{"formula": "antiperovskite Co3SnC", "sg": "Pm-3m", "case": "+2.4% biaxial strain in the (001) plane", "xc": "GGA-PBEsol", "net magnetization [μ_B/atom]": 0.35}
{"formula": "V2WMoS8", "sg": "P-6m2", "case": "+1.5% biaxial strain in the (0001) plane, other dimensions held", "xc": "RPBE", "net magnetization [μ_B/atom]": 0.14}
{"formula": "O5RuW", "sg": "I4mm, #107", "xc": "r2SCAN+rVV10", "net magnetization [μ_B/atom]": 0.21}
{"formula": "NiAs-type chromium antimonide", "sg": "P63/mmc, #194", "xc": "r2SCAN+rVV10", "net magnetization [μ_B/atom]": 1.44}
{"formula": "CrHO2", "sg": "Pm, #6", "xc": "RPBE", "net magnetization [μ_B/atom]": 0.00}
{"formula": "perovskite potassium nickel trifluoride", "case": "+1.2% axial strain in the [110] direction", "xc": "PBE+U", "net magnetization [μ_B/atom]": 0.00}
{"formula": "Co3Ge2SiTi3", "sg": "P-62m, #189", "case": "ε_biax = -4.5% in the (0001) plane", "xc": "LDA", "net magnetization [μ_B/atom]": 0.00}
{"formula": "Mn2Pd", "sg": "P-3m1, #164", "xc": "LDA", "remark": "not the ground state", "net magnetization [μ_B/atom]": 2.38}